First-principles data

monoclinic HfO2 [P2_1/c], manganese atom occupying a hafnium lattice site, in its lowest form at each charge by HSE06 hybrid DFT (remark: the supercell may bias an open shell's anisotropy; not checked against measurements) -> lowest principal value of the elastic dipole (positive if it expands the crystal) (charge -2, Fermi level at the valence band top) 1.6 eV, middle principal value of the elastic dipole (positive if it expands the crystal) (charge -2, Fermi level at the valence band top) 2.9 eV, highest principal value of the elastic dipole (positive if it expands the crystal) (charge -2, Fermi level at the valence band top) 10.9 eV
wurtzite AlN, germanium atom occupying an aluminum lattice site, in its lowest form at each charge by DD-r²SCAN (remark: not checked against measurements) -> lowest principal value of the elastic dipole (positive if it expands the crystal) (charge -1, Fermi level at the valence band top) 11.6 eV, middle principal value of the elastic dipole (positive if it expands the crystal) (charge -1, Fermi level at the valence band top) 11.6 eV, highest principal value of the elastic dipole (positive if it expands the crystal) (charge -1, Fermi level at the valence band top) 13.8 eV